Compound & Space group & System & Method & Result \\
\hline
TiWB3 & Cmcm & partner: Cu(001), face: (1 1 0) & r2SCAN+rVV10 & DFT (r2SCAN+rVV10) work of adhesion to the copper (001) surface 4.26 J/m^2; wetting ratio with the copper (001) surface calculated using r2SCAN with the rVV10 van der Waals correction 1.04 \\
HfNF & P2_1/m & partner: Cu(001) & r2SCAN+rVV10 & DFT (r2SCAN+rVV10) work of adhesion to the copper (001) surface 0.40 J/m^2; wetting ratio with the copper (001) surface calculated using r2SCAN with the rVV10 van der Waals correction 0.10; r2SCAN+rVV10 interfacial energy with Cu(001) 2.38 J/m^2 \\